First-principles data

Compound, Symmetry, Case, Functional, Result, observed
BiSbSe3, -, sheet, PBE+D3(BJ), lattice parameter a 4.063 angstrom; ⟨dNN⟩ 2.859 angstrom; vertical distance between the top and bottom atoms 6.972 angstrom, -
AlGaO3, Cm, -, PBEsol, lattice parameter a 12.04 angstrom; lattice parameter b 2.984 angstrom; unit-cell parameter c 5.738 angstrom; crystallographic density Dx 4.804 g/cc; ⟨dNN⟩ 1.827 angstrom; angle between the a and c axes of the conventional cell 103.9 deg, -
cadmium bromide, -, "2D sheet, two monolayers stacked with a 180° twist, bromine above bromine", rev-vdW-DF2, lattice parameter a 3.997 angstrom; ⟨dNN⟩ 2.800 angstrom; vertical distance between the top and bottom atoms 10.18 angstrom; spacing d between monolayer centers in the bilayer 7.010 angstrom, -
NiRu2, P-3m1, -, PBEsol, lattice parameter a 2.629 angstrom; unit-cell parameter c 6.300 angstrom; crystallographic density Dx 11.48 g/cc; ⟨dNN⟩ 2.590 angstrom; average bond length from Ni to its 12 closest atoms 2.610 angstrom, -
indium monosulfide, -, "2D sheet, two monolayers in the same orientation, sulfur above sulfur", PBE+D3(BJ), lattice parameter a 3.857 angstrom; ⟨dNN⟩ 2.529 angstrom; vertical distance between the top and bottom atoms 13.99 angstrom; spacing d between monolayer centers in the bilayer 8.797 angstrom, -
GeSb2Se4, -, "2D sheet, two monolayers stacked with a 180° twist, selenium above selenium", rev-vdW-DF2, lattice parameter a 3.992 angstrom; ⟨dNN⟩ 2.786 angstrom; vertical distance between the top and bottom atoms 24.65 angstrom; spacing d between monolayer centers in the bilayer 14.14 angstrom, -
cubic antiperovskite lithium oxychloride, -, -, r2SCAN, lattice parameter a 3.838 angstrom; crystallographic density Dx 2.122 g/cc; ⟨dNN⟩ 2.078 angstrom; average bond length from Cl to its 12 closest atoms 2.714 angstrom, a = 3.91 Å (antiperovskite)
tantalum disulfide, -, "2D sheet, bilayer, 180° twist, S on top of Ta", PBE+D3(BJ), lattice parameter a 3.306 angstrom; ⟨dNN⟩ 2.469 angstrom; vertical distance between the top and bottom atoms 9.168 angstrom; spacing d between monolayer centers in the bilayer 6.029 angstrom, -
MoSTe, -, "2D sheet, parallel bilayer, S-on-Te stacking", PBE+D3(BJ), lattice parameter a 3.318 angstrom; ⟨dNN⟩ 2.515 angstrom; vertical distance between the top and bottom atoms 10.45 angstrom; spacing d between monolayer centers in the bilayer 7.061 angstrom, -
molybdenum diselenide, -, "2D sheet, two monolayers in the same orientation, selenium above selenium", PBE+D3(BJ), lattice parameter a 3.280 angstrom; ⟨dNN⟩ 2.530 angstrom; vertical distance between the top and bottom atoms 10.37 angstrom; spacing d between monolayer centers in the bilayer 7.011 angstrom, -
PTe2Ti2, -, "2D sheet, parallel bilayer, Te-on-P stacking", r2SCAN+D3(BJ), lattice parameter a 3.623 angstrom; ⟨dNN⟩ 2.593 angstrom; vertical distance between the top and bottom atoms 15.95 angstrom; spacing d between monolayer centers in the bilayer 9.672 angstrom, -
Bi2Se3, -, "sheet, two layers, parallel, Se over a deeper Se", PBE+D3(BJ), lattice parameter a 4.128 angstrom; ⟨dNN⟩ 2.900 angstrom; vertical distance between the top and bottom atoms 16.55 angstrom; spacing d between monolayer centers in the bilayer 9.533 angstrom, -
STeW, R3m, -, PBE+D3(BJ), lattice parameter a 3.324 angstrom; unit-cell parameter c 19.13 angstrom; crystallographic density Dx 9.344 g/cc; ⟨dNN⟩ 2.523 angstrom; average bond length from W to its 6 closest atoms 2.572 angstrom, -
SSeTi, -, 2D sheet, PBE+D3(BJ), lattice parameter a 3.428 angstrom; ⟨dNN⟩ 2.456 angstrom; vertical distance between the top and bottom atoms 2.994 angstrom, -
GaSe, -, "sheet, two layers, turned 180°, Se over Se", PBE+D3(BJ), lattice parameter a 3.767 angstrom; ⟨dNN⟩ 2.460 angstrom; vertical distance between the top and bottom atoms 13.40 angstrom; spacing d between monolayer centers in the bilayer 8.591 angstrom, -
Mo2N2RuTi, Imm2, -, r2SCAN, lattice parameter a 4.214 angstrom; lattice parameter b 4.216 angstrom; unit-cell parameter c 7.955 angstrom; crystallographic density Dx 8.668 g/cc; ⟨dNN⟩ 2.076 angstrom; average bond length from N to its 6 closest atoms 2.105 angstrom, -